Calculated properties

crystal  symmetry  method  result
ordered W$_{0.5}$Mo$_{0.5}$OCl$_2$  C2/m, monoclinic  r²SCAN+U+rVV10  mean atomic volume 20 Å3/atom
BaNi$_2$Pd$_3$  P6/mmm, hexagonal  r2SCAN meta-GGA  magnetization M 0.3 Bohr magnetons per atom